Computed values

Q: What does r²SCAN+U+rVV10 give for K2MoO3(C2O4)·H2O (P21/c)?
A: The hydrostatic bulk modulus is 30.9 GPa.

Q: What does DFT (r2SCAN) give for Ga3CuCa4 (Pmm2)?
A: The volume is 26 Å³/atom.

Q: What does DFT (r2SCAN) give for Zr2Mg3 (R-3m)?
A: The elastic constant (C11) is 106 GPa, the elastic constant (C12) is 32.5 GPa, the elastic constant (C13) is 23.6 GPa, the elastic constant (C33) is 123 GPa, the elastic constant (C44) is 20.4 GPa and the elastic constant (C14) is -25.8 GPa.

Q: What does hybrid DFT (HSE06) give for Co2NiF6 (P42/mnm)?
A: The sizes of the largest moments within atomic spheres (Co) is 2.65 μB and the sizes of the largest moments within atomic spheres (Ni) is 1.76 μB.

Task: estimate the r²SCAN+rVV10 result for Ag2As2Se5 (C2/m).
Answer: volume 25 Å³/atom

Q: What does DFT (r2SCAN) give for Ga2Au3La2 (Cmcm)?
A: The states at the Fermi level is 0.59 per eV per atom.

Q: What does DFT (r2SCAN) give for Zr12TaIn3 (P4/mmm)?
A: The width of hyperbolic range is 0.00 eV and the mean interband ε2 from 800 to 2500 nm is 53.

Task: estimate the DFT (r2SCAN) result for GaAg3Ba (Fmm2).
Answer: colour CIELAB (L*) 83, colour CIELAB (a*) -2, colour CIELAB (b*) 4 and colour CIELAB (C*) 4

Q: What does DFT (r2SCAN) give for Mo4Bi2SrO16 (C2/c)?
A: The bulk over shear modulus is 1.83, the longitudinal sound speed is 3.78 km/s, the transverse sound speed is 2.12 km/s, the mean sound speed is 2.36 km/s, the Debye temperature is 292 K and the minimum lattice thermal conductivity is 0.77 W/(m K).

Task: estimate the DFT (r2SCAN) result for CdKRbO2 (I4mm).
Answer: distance to the next valence band 0.00 eV

Q: What does DFT (r2SCAN) give for Y2GeSi2 (Immm)?
A: The states at the Fermi level per eV per atom of its element (Y 4d) is 0.31, the states at the Fermi level per eV per atom of its element (Ge 4s) is 0.081, the states at the Fermi level per eV per atom of its element (Ge 4p) is 0.13 and the states at the Fermi level per eV per atom of its element (Si 3p) is 0.15.

Q: What does r²SCAN+rVV10 give for BiEuRb (P4/nmm)?
A: The energy above hull is 15 meV/atom, the cohesive energy is 2.74 eV/atom, the density is 5.52 g/cm³ and the formation energy with spin-orbit coupling is -0.800 eV/atom.

Task: estimate the DFT (r2SCAN) result for CuPtRuTi (Pmmm).
Answer: field gradient Vzz (Ti) -1.39 ×10²¹ V/m², field gradient's asymmetry (Ti) 0.45, quadrupole coupling size (Ti) 8.28 MHz, highest NQR line (Ti) 1.74 MHz, field gradient Vzz (Ru) -8.43 ×10²¹ V/m² and field gradient's asymmetry (Ru) 0.52

Task: estimate the r²SCAN+rVV10 result for Pt3Cs2Se4 (Fmmm).
Answer: electrons per atom (filled shells, Cs 5p) 6.0, band centre from the valence band top (filled shells, Cs 5p) -8.93 eV, electrons per atom (filled shells, Pt 5d) 8.8, band centre from the valence band top (filled shells, Pt 5d) -2.60 eV, electrons per atom (filled shells, Se 4p) 4.5 and band centre from the valence band top (filled shells, Se 4p) -3.44 eV

Task: estimate the DFT (r2SCAN) result for V4InC2S (P-6m2).
Answer: field gradient Vzz (S) 1.90 ×10²¹ V/m², field gradient's asymmetry (S) 0.00, quadrupole coupling size (S) 3.19 MHz and highest NQR line (S) 1.60 MHz

Q: What does hybrid DFT (HSE06) give for Ca3SbBO3 (P63/mmc)?
A: The calculated band gap is 2.9 eV.